First-principles data

Crystal	Space group	Case	Theory	Remark	Ionization energy [eV]
monoclinic InMnI3	C2/m, no. 12	(001) face, 10.6 Å film	optB88-vdW	not the ground state	5.54